{"formula": "B3CaO7Sc", "sg": "Cmm2", "case": "temperature: 300", "xc": "DFT-r2SCAN", "c-axis lattice thermal conductivity at 300 K from the Boltzmann transport equation with r2SCAN [W/m·K]": 12.61}
{"formula": "C1b AgAsMg", "xc": "DFT-r2SCAN", "net magnetic moment μ [μ_B/atom]": 0.00}
{"formula": "monoclinic Y2O3", "sg": "C2/m", "xc": "DFT-HSE06", "calculated band gap E_g [eV]": 5.61, "experimental value": "Y2O3 (Ia-3): band gap = 5.7 eV"}
{"formula": "TlBa2Sr2V3O12", "sg": "I41/acd", "case": "temperature: 300", "xc": "DFT-PBEsol", "κ_L in the highest-conductivity direction (BTE, PBEsol, 300 K) [W/m·K]": 0.92, "average lattice thermal conductivity of the isotopically pure crystal at 300 K (BTE, PBEsol) [W/m·K]": 0.89, "4ph share of the total scattering rate of heat-carrying phonons in a PBEsol phonon BTE calculation at 300 K [%]": 11.1, "phonon mean free path at 50% cumulative lattice thermal conductivity at 300 K (BTE, PBEsol) [nm]": 3.4, "κ_lat (a axis, 300 K, PBEsol BTE) [W/m·K]": 0.92, "lattice thermal conductivity along the b axis at 300 K from the Boltzmann transport equation with PBEsol [W/m·K]": 0.92}
{"formula": "Sc2CuN", "sg": "P4/mmm", "xc": "DFT-PBEsol", "electron-phonon resistivity at 300 K [μΩ cm]": 25.1}
{"formula": "magnesium hafnium nitride MgHf2N3", "sg": "P-3m1", "xc": "DFT-r2SCAN", "G-modulus [GPa]": 158, "E [GPa]": 382}
{"formula": "Bi2I4O(100) slab", "sg": "P-1", "xc": "r²SCAN+rVV10", "γ_surf [J m⁻²]": 0.12}
{"formula": "mercury titanium oxide HgTi2O5", "sg": "P-1", "xc": "r²SCANh", "calculated band gap E_g [eV]": 3.93}
{"formula": "COS", "sg": "R3m", "xc": "HSE06+D3", "E_f [eV per atom]": -0.47}
{"formula": "YTe3", "sg": "I41/amd", "xc": "r²SCAN+rVV10", "E_f [eV per atom]": -1.08}
{"formula": "barium aluminum oxide Ba4Al6O13", "sg": "I-43m", "xc": "an optimally tuned hybrid with spin-orbit coupling", "calculated band gap E_g [eV]": 5.83}
{"formula": "CrO6SbZr", "sg": "P-31c", "xc": "r²SCAN+U", "average volume per atom [Å3/atom]": 11.4}
{"formula": "intermetallic LiTaIrAl", "sg": "F-43m", "xc": "DFT-r2SCAN", "G-modulus [GPa]": 109, "E [GPa]": 275}
{"formula": "sodium platinum oxide Na2PtO2", "sg": "Immm", "case": "temperature: 300, mass of: Na, mass: 85.5", "xc": "Boltzmann equation in the hybrid HSE06, with Na's mass set to 85.5", "κ_C/(κ_P + κ_C) at T = 300 K (phonon BTE, HSE06, mass substitution on one element) [%]": 1.08, "HSE06-BTE ratio of four-phonon to total scattering for heat-conducting modes at T = 300 K, with the mass of one atomic species altered [%]": 21.0, "median mean free path for heat conduction at 300 K from the phonon Boltzmann equation with HSE06 and a modified mass for one element [nm]": 24.7, "a-axis lattice thermal conductivity at 300 K (BTE, HSE06, atomic mass of one element modified) [W/m·K]": 5.61, "κ_L along b at 300 K (BTE, HSE06, one element's mass modified) [W/m·K]": 24.13, "c-axis κ_L at 300 K (HSE06, phonon BTE, one element's mass modified) [W/m·K]": 5.50}
{"formula": "lutetium copper oxide LuCuO3", "sg": "Pbcm", "xc": "r²SCAN+U with independent particles and r²SCAN+U's gap, where absorption reaches 1 per μm", "remark": "by direct transitions alone, 0.57 eV above the indirect gap", "photon energy at α = 1 × 10⁴ cm⁻¹ [eV]": 1.57}
{"formula": "HKMnTe", "sg": "Cmcm", "xc": "DFT-HSE06", "calculated smallest direct band-gap energy E_g,dir [eV]": 2.58}
{"formula": "intermetallic NbW3", "sg": "Immm", "xc": "DFT-r2SCAN", "charge-current spin polarization P_j (majority spin positive) [%]": 0.00, "smallest principal value of the plasma frequency tensor [eV]": 6.53, "max. eigenvalue of the ω_p tensor [eV]": 6.90, "ρλ figure of merit [10⁻¹⁶ Ω m²]": 10.4, "minimum ρλ over the transport axes [10⁻¹⁶ Ω m²]": 10.0, "ρλ figure of merit along the least favorable axis [10⁻¹⁶ Ω m²]": 11.2}
{"formula": "TiTa2Re2", "sg": "I4/mmm", "xc": "DFT-PBEsol", "G-modulus [GPa]": 122, "E [GPa]": 317}
{"formula": "Ni3V2O8", "sg": "Cmce", "xc": "r²SCAN+U", "remark": "the magnetic order is undecided", "net magnetic moment μ [μ_B/atom]": 0.15}
{"formula": "aluminum antimonide AlSb", "xc": "DD-r²SCANH with spin-orbit coupling", "offset of the lowest direct gap above the band gap computed with DD-r²SCANH [eV]": 0.65}
{"formula": "AuCuSiTe3", "sg": "Cm", "xc": "DFT-r2SCAN", "calculated band gap E_g [eV]": 0.37}
{"formula": "Nb4CoGe", "sg": "P4/mcc", "case": "spin-orbit: if heavy", "xc": "DFT-r2SCAN", "Allen-Dynes logarithmic average frequency ω_ln (r2SCAN, any SOC correction included) [meV]": 17.9, "clean-limit λ_L (r2SCAN, SOC-corrected where applicable) [nm]": 111, "clean-limit coherence length (r2SCAN, with any SOC correction) [nm]": 46, "relative spread of the superconducting gap over the Fermi surface (r2SCAN, with any SOC correction) [%]": 37, "electron–phonon coupling constant times mean square phonon energy (r2SCAN, including any spin–orbit correction) [meV²]": 244, "thermodynamic critical field H_c at 0 K [mT]": 50}
{"formula": "intermetallic SrAl3", "sg": "R-3m", "xc": "DFT-r2SCAN", "ρ_calc [g/cm³]": 3.19, "ΔE vs. competing phases [meV atom⁻¹]": 42, "energy of cohesion [eV per atom]": 3.38, "density of states at the Fermi level [per eV per atom]": 0.43}
{"formula": "praseodymium magnesium nickel oxide Pr2MgNiO6", "sg": "R-3", "case": "element: Ni", "xc": "PBEsol, harmonic", "one-dimensional root mean square displacement of nickel atoms at 298 K (PBEsol) [Å]": 0.051}